{"compound": "hexagonal Rh6Sn3B2Bi2", "space_group": "#189", "method": "r2SCAN", "average net Bader charge per Rh atom [e]": -0.50, "average net Bader charge per Sn atom [e]": 0.67, "average net Bader charge per B atom [e]": 0.11, "average net Bader charge per Bi atom [e]": 0.39}
{"compound": "tetragonal Nb6MoPt", "space_group": "#139", "method": "r2SCAN", "average net Bader charge per Nb atom [e]": 0.37, "average net Bader charge per Mo atom [e]": -0.45, "average net Bader charge per Pt atom [e]": -1.76}
{"compound": "trigonal BaSnRuO6", "space_group": "#163", "method": "r2SCAN", "average net Bader charge per Ba atom [e]": 1.71, "average net Bader charge per Sn atom [e]": 2.54, "average net Bader charge per Ru atom [e]": 2.26, "average net Bader charge per O atom [e]": -1.08}
{"compound": "tetragonal Sc3CuIn2", "space_group": "#123", "method": "r2SCAN", "average net Bader charge per Sc atom [e]": 1.38, "average net Bader charge per Cu atom [e]": -1.58, "average net Bader charge per In atom [e]": -1.28}
{"compound": "Co8NiSi4B2", "space_group": "I-42m", "method": "r2SCAN", "average net Bader charge per Co atom [e]": -0.11, "average net Bader charge per Ni atom [e]": -0.46, "average net Bader charge per Si atom [e]": 0.49, "average net Bader charge per B atom [e]": -0.29}
{"compound": "ErPdSi", "space_group": "Pmmn", "method": "r2SCAN", "average net Bader charge per Er atom [e]": 1.65, "average net Bader charge per Pd atom [e]": -1.15, "average net Bader charge per Si atom [e]": -0.50}
{"compound": "cubic Pb2Hg4O(NO3)6", "space_group": "#227", "method": "r2SCAN", "average net Bader charge per Pb atom [e]": 1.57, "average net Bader charge per Hg atom [e]": 0.67, "average net Bader charge per N atom [e]": 0.87, "average net Bader charge per O atom [e]": -0.58}
{"compound": "rhombohedral LaScSe2", "space_group": "#166", "method": "r2SCAN", "average net Bader charge per La atom [e]": 1.42, "average net Bader charge per Sc atom [e]": 1.63, "average net Bader charge per Se atom [e]": -1.53}